DFT results

crystal	space group	system	functional	remark	result
wurtzite AlN	#186	platinum on the aluminum site, charge -1, spin 1, about Cs symmetry, nucleus: Pt with 4 N at 2.11 to 2.17 Å, part of the defect and with the most spin	hybrid DFT (HSE06)	-	site spin magnetisation (Voronoi-cell integration) 1.150 electrons; Ns↑ − Ns↓ in the atom's PAW sphere 0.004 electrons; p-projected spin magnetization within the atom's PAW sphere 0.028 electrons; integrated d spin density inside the atomic PAW sphere 0.968 electrons
wurtzite GaN	#186	complex of manganese on the gallium site and scandium on the gallium site, charge 0, spin 2, about Cs symmetry, nucleus: Sc with 4 N at 2.05 to 2.09 Å, part of the defect, 3.17 Å from the atom with the most spin	PBEsol on HSE06 geometries	-	site spin magnetisation (Voronoi-cell integration) 0.017 electrons
C	#227	platinum on a lattice site, charge -2, spin 1, about C3v symmetry, nucleus: Pt with 7 C at 1.89 to 2.52 Å, part of the defect and with the most spin	r²SCAN on HSE06 geometries	the ground state is unsure	site spin magnetisation (Voronoi-cell integration) 0.583 electrons
diamond-cubic Ge	-	complex of tin on a lattice site and a hydrogen interstitial defect, at the measured lattice, charge 0, spin 1/2, about C3v symmetry, nucleus: Ge with 4 Ge at 2.44 to 2.45 Å and 1 H at 2.77 Å, 3.97 Å from the atom with the most spin, mean of 3 alike	PBEsol on HSE06 geometries	this charge is never the stable one; not a gapped ground state in this method; sensitive to the k-mesh	site spin magnetisation (Voronoi-cell integration) 0.017 electrons
zincblende GaAs	#216	complex of oxygen on the arsenic site and tellurium on the arsenic site, charge +1, spin 1/2, about C1 symmetry, nucleus: Te with 4 Ga at 2.67 to 2.74 Å, part of the defect, 4.58 Å from the atom with the most spin	r²SCAN on HSE06 geometries	this charge is never the stable one	site spin magnetisation (Voronoi-cell integration) 0.009 electrons
zincblende SiGe	-	complex of phosphorus on the germanium site and antimony on the silicon site, an ordered alloy, charge +1, spin 1/2, about C3v symmetry, nucleus: Si with 4 Ge at 2.38 to 2.40 Å, 6.44 Å from the atom with the most spin, mean of 3 alike	hybrid DFT (HSE06)	-	site spin magnetisation (Voronoi-cell integration) 0.020 electrons; Ns↑ − Ns↓ in the atom's PAW sphere 0.002 electrons; p-projected spin magnetization within the atom's PAW sphere 0.002 electrons; integrated d spin density inside the atomic PAW sphere 0.002 electrons
HfZrO4	Pc	Pt on Hf's site, polar orthorhombic phase, Hf and Zr in alternate (001) planes, charge +1, spin 1/2, about C1 symmetry, nucleus: Pt with 6 O at 1.92 to 2.06 Å, part of the defect, 1.92 Å from the atom with the most spin	DD-PBE0 on HSE06 geometries	-	site spin magnetisation (Voronoi-cell integration) 0.295 electrons
α-Al2O3	#167	gold interstitial defect, charge 0, spin 1/2, about C1 symmetry, nucleus: Au with 3 O at 2.13 to 2.23 Å and 4 Al at 2.28 to 2.41 Å, part of the defect and with the most spin	PBEsol on HSE06 geometries	this charge is never the stable one	site spin magnetisation (Voronoi-cell integration) 0.227 electrons
β-Si3N4	-	yttrium on the silicon site, charge -2, spin 1/2, about Cs symmetry, nucleus: Si with 4 N at 1.72 to 1.73 Å, 7.54 Å from the atom with the most spin	DD-PBE0 on HSE06 geometries	this charge is never the stable one	site spin magnetisation (Voronoi-cell integration) 0.003 electrons
quartz (SiO2)	#154	complex of gallium on the silicon site and magnesium on the silicon site, charge 0, spin 1/2, about C1 symmetry, nucleus: Si with 4 O at 1.58 to 1.72 Å, 2.42 Å from the atom with the most spin	DD-PBE0 on HSE06 geometries	-	site spin magnetisation (Voronoi-cell integration) 0.001 electrons
wurtzite ZnO	#186	complex of silver on the zinc site and nitrogen on the oxygen site, charge -1, spin 1/2, about C3v symmetry, nucleus: Ag with 1 N at 2.14 Å and 3 O at 2.25 to 2.26 Å, part of the defect, 2.14 Å from the atom with the most spin	hybrid DFT (HSE06)	-	site spin magnetisation (Voronoi-cell integration) 0.237 electrons; Ns↑ − Ns↓ in the atom's PAW sphere 0.004 electrons; p-projected spin magnetization within the atom's PAW sphere 0.015 electrons; integrated d spin density inside the atomic PAW sphere 0.175 electrons; atomic f spin population ρf (PAW sphere) 0.001 electrons
baddeleyite-type HfO2	-	complex of indium on the hafnium site and a hydrogen interstitial defect, charge -1, spin 1/2, about C1 symmetry, nucleus: Hf with 7 O at 2.04 to 2.26 Å, 5.65 Å from the atom with the most spin	hybrid DFT (HSE06)	this charge is never the stable one	site spin magnetisation (Voronoi-cell integration) 0.009 electrons; integrated d spin density inside the atomic PAW sphere 0.008 electrons
diamond cubic Si	-	complex of sulfur on a lattice site and a hydrogen interstitial defect, charge 0, spin 1/2, about C3v symmetry, nucleus: Si with 1 S at 2.33 Å and 3 Si at 2.34 to 2.35 Å, with the most spin, mean of 3 alike	hybrid DFT (HSE06)	the cell is far too small for this state	site spin magnetisation (Voronoi-cell integration) 0.086 electrons; Ns↑ − Ns↓ in the atom's PAW sphere 0.004 electrons; p-projected spin magnetization within the atom's PAW sphere 0.025 electrons; integrated d spin density inside the atomic PAW sphere 0.001 electrons
BN	#216	complex of carbon on the nitrogen site and a missing nitrogen atom, charge +1, spin 1/2, about Cs symmetry, nucleus: C with 4 B at 1.49 to 1.62 Å, part of the defect, 4.1 Å from the atom with the most spin	r²SCAN on HSE06 geometries	-	site spin magnetisation (Voronoi-cell integration) 0.033 electrons
monoclinic ZrO2	-	cobalt on the zirconium site, charge +1, spin 2, about C1 symmetry, nucleus: Zr with 7 O at 2.04 to 2.28 Å, 3.15 Å from the atom with the most spin	r²SCAN on HSE06 geometries	a lower, rearranged state exists; the ground state is unsure	site spin magnetisation (Voronoi-cell integration) 0.000 electrons
cubic InP	#216	complex of antisite phosphorus on the indium sublattice and silicon on the indium site, charge +2, spin 1/2, about Cs symmetry, nucleus: In with 4 P at 2.54 to 2.62 Å, 2.62 Å from the atom with the most spin, mean of 2 alike	DD-PBE0 on HSE06 geometries	-	site spin magnetisation (Voronoi-cell integration) 0.005 electrons
Si2N2O	#36	complex of carbon on the nitrogen site and carbon on the nitrogen site, charge -1, spin 1/2, about C1 symmetry, nucleus: Si with 1 O at 1.64 Å, 1 N at 1.75 Å and 2 C at 1.75 to 1.80 Å, 1.8 Å from the atom with the most spin	PBEsol on HSE06 geometries	-	site spin magnetisation (Voronoi-cell integration) 0.002 electrons
monoclinic Ga2O3	-	complex of lithium on the gallium site and a hydrogen interstitial defect, charge +1, spin 1, on the Ga site with 4 O at a mean 1.84 Å, about Cs symmetry, nucleus: Ga with 4 O at 1.82 to 1.89 Å, 1.89 Å from the atom with the most spin, mean of 2 alike	DD-PBE0 on HSE06 geometries	-	site spin magnetisation (Voronoi-cell integration) -0.006 electrons
4H-SiC	#186	complex of fluorine on the carbon site and magnesium on the silicon site, 4H polytype, charge 0, spin 1/2, on the hexagonal site of C and the quasi-cubic site of Si, about C1 symmetry, nucleus: Si with 4 C at 1.87 to 1.90 Å, 3.11 Å from the atom with the most spin	hybrid DFT (HSE06)	this charge is never the stable one	site spin magnetisation (Voronoi-cell integration) 0.008 electrons; Ns↑ − Ns↓ in the atom's PAW sphere 0.002 electrons; p-projected spin magnetization within the atom's PAW sphere 0.003 electrons
HfSiO4	I41/amd	Ni on Hf's site, charge -1, spin 3/2, about Cs symmetry, nucleus: Si with 4 O at 1.62 Å, 2.82 Å from the atom with the most spin	hybrid DFT (HSE06)	-	site spin magnetisation (Voronoi-cell integration) -0.001 electrons; Ns↑ − Ns↓ in the atom's PAW sphere -0.002 electrons; integrated d spin density inside the atomic PAW sphere -0.001 electrons
cubic Y2O3	#206	complex of hafnium on the yttrium site and a hydrogen interstitial defect, charge +1, spin 1/2, on the Y site with 6 O at a mean 2.28 Å, about C1 symmetry, nucleus: Y with 6 O at 2.26 to 2.33 Å and 1 H at 2.41 Å, 2.41 Å from the atom with the most spin	r²SCAN on HSE06 geometries	this charge is never the stable one	site spin magnetisation (Voronoi-cell integration) -0.005 electrons
rutile GeO2	-	ruthenium on the germanium site, charge +1, spin 3/2, about D2h symmetry, nucleus: Ru with 6 O at 1.91 to 1.94 Å, part of the defect and with the most spin	DD-PBE0 on HSE06 geometries	-	site spin magnetisation (Voronoi-cell integration) 2.102 electrons
zincblende GaP	-	complex of cadmium on the gallium site and cadmium on the gallium site, charge -1, spin 1/2, about C2v symmetry, nucleus: Ga with 4 P at 2.33 to 2.37 Å, 4.48 Å from the atom with the most spin, mean of 4 alike	r²SCAN on HSE06 geometries	-	site spin magnetisation (Voronoi-cell integration) -0.001 electrons
rutile SnO2	#136	complex of fluorine on the oxygen site and zinc on the tin site, charge 0, spin 1/2, about Cs symmetry, nucleus: Sn with 6 O at 2.06 to 2.07 Å, 4.81 Å from the atom with the most spin, mean of 2 alike	hybrid DFT (HSE06)	-	site spin magnetisation (Voronoi-cell integration) 0.000 electrons